DFT results

At the rev-vdW-DF2 level, CuAg3N4C4O4 [P-1] shows a formation enthalpy of 0.31 eV per atom.